Computed values

We ran HSE06 on the point defect S_O in baddeleyite-type HfO₂ (Wyckoff position 4e, coordinated by 3 Hf and 1 O at an average distance of 2.19 Å) and found that its nearest-neighbour S–Hf distance, charge state 0 is 2.36 Å, its S off-site displacement, q = 0 is 0.73 Å, its nearest-neighbour S–Hf distance, charge state -2 is 2.37 Å and its S off-site displacement, q = -2 is 1.16 Å.